{"formula": "La(OH)4(H2O)2⁻ (aq)", "case": "octahedral structure, 2S + 1 = 1", "xc": "ωB97M-V/SMD//B3LYP-D4 with 12 explicit outer waters", "net intrinsic atomic orbital charge of the outer-sphere water molecules [e]": -0.57}
{"formula": "CH3CHO* dissociation to CH3CO* + H* on the NiSi(111) surface exposing both Ni and Si", "xc": "optB88-vdW//rev-vdW-DF2", "remark": "the same calculation in rev-vdW-DF2 missed its lab check", "activation barrier relative to the adsorbed reactant [eV]": 0.79, "E_TS relative to the gas-phase reactant [eV]": -1.28}